| compound | space group | theory | E<sub>mix</sub> (ref. AlAs and AlP, both F-43m) [meV atom⁻¹] |
|---|---|---|---|
| Al<sub>2</sub>AsP | P-4m2 | RPBE | 8.196 |